Calculated properties

Within r²SCAN, CeTi2O6 (C2/m) is found to have a modulus of elasticity in shear of 64 GPa and a modulus of elasticity of 169 GPa.
Within r²SCAN, Ca1 Ga1 O6 Sr1 Ta1 (Pc, no. 7) is found to have a modulus of elasticity in shear of 93 GPa and a modulus of elasticity of 238 GPa.